First-principles data

When ordered SnSe0.25Te0.75 (Pmmm) (cell parameters taken from Pb4SeTe3) is calculated with DFT-r2SCAN, the mean distance to the nearest neighbour is 3.190 Å and the mean distance from the Sn site to its 6 nearest neighbours is 3.226 Å.
When B2PSb (R3m) (+2% strain along the [11-20] axis, no transverse cell relaxation) is calculated with DFT-r2SCAN, the mean distance to the nearest neighbour is 2.056 Å, the shortest distance from Sb to its first shell of neighbours is 2.182 Å and the longest distance from Sb to its first shell of neighbours is 2.297 Å.
We ran r2SCAN+D3(BJ) on γ-InSe (+3% strain along the [1-100] axis, no transverse cell relaxation) and found that its mean distance to the nearest neighbour is 2.656 Å, its shortest distance from In to its first shell of neighbours is 2.656 Å and its longest distance from In to its first shell of neighbours is 2.795 Å.
When BiNbO4 (Cmc21) (+2.25% strain along the [010] axis, no transverse cell relaxation) is calculated with DFT-r2SCAN, the mean distance to the nearest neighbour is 2.019 Å, the shortest distance from Bi to its first shell of neighbours is 2.257 Å and the longest distance from Bi to its first shell of neighbours is 2.847 Å.
We ran DFT-r2SCAN on LuPdCuSn (F-43m) (on the lattice of ScPdCuSn) and found that its mean distance to the nearest neighbour is 2.799 Å and its mean distance from the Lu site to its 8 nearest neighbours is 2.799 Å.
We ran DFT-HSE06 on Rb2LiAlF6 (P-3m1) (-3% (11-20) biaxial strain, out-of-plane dimension fixed) and found that its mean distance to the nearest neighbour is 2.043 Å, its shortest distance from Rb to its first shell of neighbours is 2.923 Å and its longest distance from Rb to its first shell of neighbours is 3.648 Å.
When Ti2RuMoN4 (P-6m2) (on the lattice of Ti2NbMoN4) is calculated with DFT-r2SCAN, the mean distance to the nearest neighbour is 2.097 Å and the mean distance from the Ru site to its 6 nearest neighbours is 2.310 Å.
When Mg3ZnO4 (Pm-3m) (-4.5% uniaxial strain along [111], other dimensions held) is calculated with DFT-r2SCAN, the mean distance to the nearest neighbour is 2.078 Å, the shortest distance from Zn to its first shell of neighbours is 2.078 Å and the longest distance from Zn to its first shell of neighbours is 2.078 Å.
We ran DFT-PBEsol on GaAl2P3 (Imm2) (+3% (001) biaxial strain, out-of-plane dimension fixed) and found that its mean distance to the nearest neighbour is 2.411 Å, its shortest distance from Al to its first shell of neighbours is 2.411 Å and its longest distance from Al to its first shell of neighbours is 2.415 Å.
We ran DFT-HSE06 on LuAlTa2O8 (Cmmm) (cell parameters taken from ScAlTa2O8) and found that its mean distance to the nearest neighbour is 1.942 Å and its mean distance from the Lu site to its 6 nearest neighbours is 2.150 Å.
When Cu7Ge (Fm-3m) (+0.75% shear strain between [110] and [001]) is calculated with DFT-r2SCAN, the mean distance to the nearest neighbour is 2.554 Å, the shortest distance from Ge to its first shell of neighbours is 2.554 Å and the longest distance from Ge to its first shell of neighbours is 2.567 Å.
When delafossite PtCoO2 (applied [1-100]–[11-20] shear of +1.5%) is calculated with DFT-r2SCAN, the mean distance to the nearest neighbour is 1.918 Å, the shortest distance from O to its first shell of neighbours is 1.890 Å and the longest distance from O to its first shell of neighbours is 2.000 Å.
When In3AlP3Sb (R3m) (applied [0001]–[11-20] shear of +1.12%) is calculated with DFT-r2SCAN, the mean distance to the nearest neighbour is 2.553 Å, the shortest distance from Sb to its first shell of neighbours is 2.650 Å and the longest distance from Sb to its first shell of neighbours is 2.720 Å.
We ran DFT-PBEsol on Sc2InTe (R3m) (cell parameters taken from Sc2InSe) and found that its mean distance to the nearest neighbour is 2.801 Å and its mean distance from the Te site to its 6 nearest neighbours is 2.766 Å.
We ran DFT-r2SCAN on MgSc2GeN4 (I-42m) (cell parameters taken from MgSc2SiN4) and found that its mean distance to the nearest neighbour is 1.941 Å and its mean distance from the Ge site to its 4 nearest neighbours is 1.864 Å.
We ran DFT-r2SCAN on PbZnSeTe (P3m1) (cell parameters taken from CdZnSeTe) and found that its mean distance to the nearest neighbour is 2.607 Å and its mean distance from the Pb site to its 4 nearest neighbours is 2.899 Å.
When WO3 (P-421m) is calculated with DFT-HSE06 (remark: doubtful: two programs disagree under PBEsol), the mean distance to the nearest neighbour is 1.772 Å.
When BeCdSeTe (Pmm2) (+1.5% (100) biaxial strain, out-of-plane dimension fixed) is calculated with DFT-HSE06, the mean distance to the nearest neighbour is 2.465 Å, the shortest distance from Te to its first shell of neighbours is 2.491 Å and the longest distance from Te to its first shell of neighbours is 2.491 Å.
When hexagonal La2O3 (applied [1-100]–[0001] shear of +3.6%) is calculated with DFT-r2SCAN, the mean distance to the nearest neighbour is 2.431 Å, the shortest distance from La to its first shell of neighbours is 2.365 Å and the longest distance from La to its first shell of neighbours is 2.794 Å.
When Ca2CO4 (Pnma) (cell parameters taken from Ca2SiO4) is calculated with DFT-r2SCAN, the mean distance to the nearest neighbour is 1.683 Å and the mean distance from the C site to its 4 nearest neighbours is 1.428 Å.
When Li2TaNbO6 (Amm2) (+1% (001) biaxial strain, out-of-plane dimension fixed) is calculated with DFT-r2SCAN, the mean distance to the nearest neighbour is 1.901 Å, the shortest distance from Ta to its first shell of neighbours is 1.787 Å and the longest distance from Ta to its first shell of neighbours is 1.981 Å.
When Fr2Ga2P2O (C2/m) (cell parameters taken from Fr2Ga2As2O) is calculated with DFT-HSE06, the mean distance to the nearest neighbour is 2.460 Å and the mean distance from the P site to its 3 nearest neighbours is 2.470 Å.
We ran DFT-r2SCAN on Ga2Se2Te (I41md) (+4.5% (100) biaxial strain, out-of-plane dimension fixed) and found that its mean distance to the nearest neighbour is 2.489 Å, its shortest distance from Te to its first shell of neighbours is 2.568 Å and its longest distance from Te to its first shell of neighbours is 2.599 Å.
We ran DFT-r2SCAN on InAl3Sb2As2 (R3m) (cell parameters taken from InGa3Sb2As2) and found that its mean distance to the nearest neighbour is 2.532 Å and its mean distance from the Al site to its 4 nearest neighbours is 2.586 Å.